Calculated properties

CdGaSbS (space group R3m, No. 160), cadmium hopping between interstitial positions, ion charge: 2, path: the easiest / r2SCAN+rVV10 on a learned potential's paths / activation energy for migration 0.28 eV
Ti$_7$MoN$_8$ (space group Fm$\bar{3}$m, No. 225), nitrogen diffusion via vacancies, path: the easiest / r2SCAN on a learned potential's paths / activation energy for migration 3.48 eV
bulk 2H-WS$_2$ (space group P6$_3$/mmc, No. 194), nitrogen hopping between interstitial positions, q=-1 / HSE06 / (0 0 1) in-plane migration barrier 2.77 eV
zircon-type ZrSiO$_4$ (space group I4$_1$/amd, No. 141), palladium hopping between interstitial positions, q=+2 / r2SCAN / migration barrier along [0 0 1] 0.87 eV / upper bound on the 3D migration barrier 2.58 eV
Tb$_5$O$_4$(SeO$_3$)$_2$Cl$_3$ (space group C2/m, No. 12), chlorine diffusion via vacancies, ion charge: -1, path: the easiest / r2SCAN on a learned potential's paths / activation energy for migration 0.80 eV
InP, diffusion of the S$_\text{P}$-V$_\text{P}$ complex, q=+2 / r2SCAN (remark: The guest and the vacancy have formal charges of one sign, so they may repel, and be kept together only by the definition; this method missed its lab check) / migration barrier in all three dimensions 2.31 eV
bixbyite Y$_2$O$_3$ (space group Ia$\bar{3}$, No. 206), platinum hopping between interstitial positions, q=0 / HSE06 / energy barrier for three-dimensional migration 1.62 eV
Ga2O3, N migration by the interstitial mechanism, β-phase, charge +1, unpaired electrons: 2 / RPA+ on HSE06's orbitals (remark: If the spin changes on the way, to 0 unpaired electrons, the barrier in r2SCAN could be as low as 1.16 eV, or lower if opposite spins part; If the spin changes on the way, to 0 unpaired electrons, the barrier in HSE06 could be as low as 1.17 eV, or lower if opposite spins part; In r2SCAN, in the smaller cell, this record's own spin lies at only 1.11 eV at the highest saddle of the path with 0 unpaired electrons; this method missed its lab check) / migration barrier along [0 1 0] 1.77 eV
bixbyite In$_2$O$_3$ (space group Ia$\bar{3}$, No. 206), silver hopping between interstitial positions, q=+1 / HSE06 / energy barrier for three-dimensional migration 1.19 eV
Al2O3 (space group C2/m), Y migration by the vacancy mechanism, θ-phase, on Al's site, paired with a vacancy of Al, charge -3 / HSE06 / migration barrier along [0 1 0] 2.98 eV
ZnO, diffusion of the Ca$_\text{Zn}$-V$_\text{Zn}$ complex, q=-2 / r2SCAN / (0 0 1) in-plane migration barrier 1.17 eV / highest saddle-point energy for solute jumps 0.31 eV / upper bound on the 3D migration barrier 1.24 eV
tetragonal SrTiO$_3$ (space group I4/mcm, No. 140), arsenic hopping between interstitial positions, q=+3 / r2SCAN (remark: At the highest saddle the closed shell isn't the lowest electronic state) / energy barrier for three-dimensional migration 1.81 eV